- BaAgCuSb2 [P4/nmm], (100) surface, 4.7 Å film: HISS calculated electronic band gap 0.00 eV
- MoFeIr6 [P4/mmm, #123], Nb-on-Mo substitution, 1 of 4 replaced: r²SCAN (remark: not the ground state) unit-cell edge length a 3.849 Å, unit-cell edge length c 7.669 Å, mean dopant-site bond length (CN = 12) 2.736 Å, ΔV_atom/V_atom 0.383 %